Calculated properties

Ga5N4As (R3m, #160), neutral Va(Ga) (site 5 of 5), 30-site supercell, all Δμ = 0 relative to the elemental phases
functional: LDA
remark: doubtful: it includes the strain energy of another functional's geometry
formation enthalpy: 3.87 eV

Hf2S3Se (Pm, #6)
functional: HSE06+D3
cell length a: 8.790 Å
b-axis lattice constant: 3.646 Å
c lattice constant: 8.797 Å
theoretical density: 6.271 g cm⁻³
mean NN distance: 2.546 Å
lattice parameter β (conventional cell): 91.75 °

Ga2SSe2 (Cm, #8), neutral H(i), 30-atom host supercell
functional: r2SCAN
max. displacement of host atoms: 0.114 Å

Pt3In2 (P6_3/mmc, #194), Hg(In) (site 2 of 3), site fraction 1/16
functional: r2SCAN
near-Fermi-level density of states (DOS, window half-width ≈ 0.4 eV): 0.266 states/eV per atom

Rb5AgSb2 (R-3m, #166), neutral Va(Ag), 32-site supercell, all Δμ = 0 relative to the elemental phases
functional: MS1
remark: doubtful: it includes the strain energy of another functional's geometry
formation enthalpy: 1.23 eV

In2Al3P5 (Cm, #8), neutral Va(Al) (site 2 of 3), 30-atom host supercell
functional: LDA
remark: doubtful: the moment doesn't fit the electron count, so bands are partly filled on this k-mesh
calculated widest band gap in the vicinity of the Fermi level: 1.058 eV
calculated E_gap (HOMO-LUMO): 0.000 eV

MgHfTi2O7 (C2, #5), neutral Li(i), 33-atom host supercell
functional: HSE06
calculated widest band gap in the vicinity of the Fermi level: 3.798 eV
calculated E_gap (HOMO-LUMO): 1.354 eV
total spin moment m_s of the cell: 1 Bohr magnetons
max. atomic spin moment m_s: 0.377 Bohr magnetons

scandium(III) telluride (Fddd, #70), (001) surface, 18.2 Å thick layer
functional: HSE06
calculated minimum vertical band gap: 1.038 eV

Y2TeSe (P6_3/mmc, #194), P(Se), site fraction 1/8
functional: PET-MAD-S 1.6 (machine-learned potential)
substitution energy: -0.26 eV

PdAuCuSn2 (P3m1, #156)
functional: MACE-MPA-0 (machine-learned potential)
Hill-averaged shear modulus G_H: 14.65 GPa
E_Hill: 41.68 GPa
C11: 113.0 GPa
C12: 88.93 GPa
C13: 67.19 GPa
C33: 135.0 GPa

HfZrSn2Se8, two-dimensional (2D) nanosheet
functional: r2SCAN
workfunction: 6.18 eV

Hf4C3N, (110)-cut slab, approx. thickness: 11 Å, orientation: {100} (parent cubic basis), substitution: O for outermost C
functional: HSEsol
workfunction: 2.71 eV

Ba2CoGe2O7 (P-42_1m, #113)
functional: r2SCAN+rVV10
calculated widest band gap in the vicinity of the Fermi level: 1.548 eV
calculated E_gap (HOMO-LUMO): 1.548 eV

Pd6InSb (P-6m2)
functional: MS1
V/N: 15.8 A^3/atom

CdZn2STeSe (Cm, #8)
functional: PET-MAD-S 1.6 (machine-learned potential)
Hill-averaged shear modulus G_H: 23.41 GPa
E_Hill: 61.40 GPa
highest Γ-point phonon frequency of the simulation cell: 301.2 1/cm
mixing energy relative to CdZn2STe2 and CdZn2SSe2 in the P3m1 structure: 6.135 meV per atom
Poisson's ratio (Hill): 0.311
longitudinal wave speed c_L in a polycrystal: 4.036 km s⁻¹

TaNb2Mo3 (Cmm2)
functional: HSE06
remark: doubtful: it includes the strain energy of another functional's geometry
formation energy from the elements: -0.07 eV per atom

Sr3Ag8In3 (C2/m, #12), neutral Va(In) (next to 6 Ag and 2 In), 28-atom host supercell
functional: LDA
near-Fermi-level density of states (DOS, window half-width ≈ 0.4 eV): 0.432 states/eV per atom

K2PdSe2 (Cmc21)
functional: HSE06
Hill-averaged shear modulus G_H: 11.79 GPa
E_Hill: 31.20 GPa
Poisson's ratio (Hill): 0.324
longitudinal wave speed c_L in a polycrystal: 3.347 km s⁻¹
transverse wave speed c_T in a polycrystalline solid: 1.709 km s⁻¹
Debye temperature from elastic constants: 187.3 K

SnGe5 (P2_1/m, #11), Ga(Sn), site fraction 1/8
functional: r2SCAN
near-Fermi-level density of states (DOS, window half-width ≈ 0.4 eV): 0.105 states/eV per atom

Pt2AuTe3 (P-3m1, #164)
functional: PBEsol
formation energy from the elements: -0.25 eV per atom

Mg4RhGa (I4/mcm, #140), neutral Va(Rh), 24-atom host supercell
functional: optB88-vdW
near-Fermi-level density of states (DOS, window half-width ≈ 0.4 eV): 0.386 states/eV per atom

NaCl-type tin selenide, Rh(Sn), site fraction 1/27
functional: LDA
remark: doubtful: it includes the strain energy of another functional's geometry
substitution energy: 2.51 eV

SrZnC2N4 (P2_1/m, #11), neutral Va(Zn), 32-atom host supercell
functional: r2SCAN
calculated widest band gap in the vicinity of the Fermi level: 3.223 eV
calculated E_gap (HOMO-LUMO): 0.070 eV

TiNbC (R3m, #160), neutral Ti(i), 24-site supercell, all Δμ = 0 relative to the elemental phases
functional: r2SCAN
formation enthalpy: 4.65 eV

FePdNi2N (P4/mmm)
functional: r2SCAN
near-Fermi-level density of states (DOS, window half-width ≈ 0.4 eV): 0.694 states/eV per atom
degree of spin polarisation around E_F: -55.26 %
max. atomic spin moment m_s: 3.056 Bohr magnetons

Li2CaI4 (C2/m, #12), (010) surface, 11.4 Å thick layer
functional: LDA
EA: 2.83 eV

VNi3 (P6_3/mmc, #194)
functional: RPA@r2SCAN
formation energy from the elements: -0.20 eV per atom

La2Pt3AgSn4 (P-4m2, #115), neutral Va(La), 30-atom host supercell
functional: r2SCAN
mean outward NN displacement Δr around the defect: -0.002 Å
max. displacement of host atoms: 0.132 Å

ZrTa2MoS8 (Pmm2), neutral Mo-on-Ta antisite (site 2 of 2), 24-atom cell, from the pure elements
functional: r2SCAN-L
remark: doubtful: it includes the strain energy of another functional's geometry
formation enthalpy: 0.76 eV

Li2CuTaTe4 (P-42m, #111)
functional: r2SCAN
formation energy from the elements: -0.65 eV per atom

Cd2Hg2ZnSe5 (I-4m2, #119), (100) surface, 8.5 Å thick layer
functional: HSE06
ionization energy: 5.95 eV

ScZr2Au6 (C2/m, #12), (010) surface, 23.0 Å thick layer
functional: HISS
near-Fermi-level density of states (DOS, window half-width ≈ 0.2 eV): 0.330 states/eV per atom